Q: What does r2SCAN meta-GGA give for V2Co3Pt4 (C2/m)?
A: The ⟨V_Bader⟩(V) is 9.2 Å³, the ⟨V_Bader⟩(Co) is 10.8 Å³ and the ⟨V_Bader⟩(Pt) is 17.4 Å³.

Q: What does r2SCAN+U shifted to the HSE06 gap give for NiHfTeO6 (P-31c)?
A: The direct absorption onset at α = 1 μm⁻¹ is 4.58 eV, the calculated offset of the absorption onset above the band gap is 0.33 eV, the direct absorption onset at α = 10 μm⁻¹ is 5.27 eV, the direct contribution to the absorption coefficient at 589 nm is 0.00 per μm and the η_max of an ideal 0.5 μm thick solar cell (direct transitions only) is 0.0 %.

Q: What does r2SCAN meta-GGA give for Sr2CeIrO6 (P21/c)?
A: The solar energy absorption of an opaque layer is 79 %, the T_vis of a 10 nm film is 77 %, the width of the hyperbolic region is 0.00 eV and the average interband contribution to Im(ε) in the 800–2500 nm range is 3.3.

Task: estimate the r2SCAN meta-GGA result for Ti2Ni2SnSb (I-42d).
Answer: Sn 5p PDOS per atom integrated over occupied states 3.3, tin 5p band centre (filled states only, Fermi level at zero) -3.64 eV, Sb 5s PDOS per atom integrated over occupied states 1.6, antimony 5s band centre (filled states only, Fermi level at zero) -11.17 eV, Sb 5p PDOS per atom integrated over occupied states 3.8 and antimony 5p band centre (filled states only, Fermi level at zero) -4.61 eV

Q: What does r2SCAN meta-GGA give for Sr2Co2Ge2C (C2/m)?
A: The Sr 4d partial density of states at the Fermi level per eV per Sr atom is 0.32, the Co 3d partial density of states at the Fermi level per eV per Co atom is 0.68, the Ge 4s partial density of states at the Fermi level per eV per Ge atom is 0.019, the Ge 4p partial density of states at the Fermi level per eV per Ge atom is 0.42 and the C 2p partial density of states at the Fermi level per eV per C atom is 0.20.

Q: What does r2SCAN+rVV10 give for CrPSe3 (P-1)?
A: The effective mass of electrons at an angle of 12° to [11−1] is 0.85 m0, the effective mass of electrons at an angle of 25° to the crystallographic a axis is 1.1 m0 and the m_e* at 18° from b is 2.1 m0.

Task: estimate the r2SCAN+rVV10 result for Ag2BeSnTe4 (I-42m).
Answer: average net Bader charge per Ag atom 0.13 e, average net Bader charge per Be atom 1.54 e, average net Bader charge per Sn atom 0.82 e and average net Bader charge per Te atom -0.65 e

Q: What does r2SCAN meta-GGA give for Ti2MoZn (P4/mmm)?
A: The Ti 3d PDOS per atom integrated over occupied states is 3.0, the titanium 3d band centre (filled states only, Fermi level at zero) is -1.45 eV, the Mo 4d PDOS per atom integrated over occupied states is 5.7, the molybdenum 4d band centre (filled states only, Fermi level at zero) is -1.66 eV, the Zn 3d PDOS per atom integrated over occupied states is 9.9 and the zinc 3d band centre (filled states only, Fermi level at zero) is -7.19 eV.